Calculated properties

When the neutral V_{Sc} defect (site 4 of 5) in Sc12GaAl3 [P4/mmm, #123] (32-atom cell) is calculated with r²SCAN, the density of states within about 0.4 eV of the Fermi energy is 1.228 states/eV per atom. When a (11-20)-oriented surface of Nb4AlC2P [P-6m2, #187] (6.4 Å film) is calculated with BEEF-vdW, the calculated electronic band gap is 0.00 eV. When a (100)-oriented surface of CaPd2Sb [Pnma, #62] (11.3 Å film) is calculated with HSE06 (remark: doubtful: it includes the strain energy of another functional's geometry), the surface energy is 1.08 J/m2. We ran PBEsol on Ca2MgV2O8 [R-3m] and found that its E_form is -2.74 eV atom⁻¹.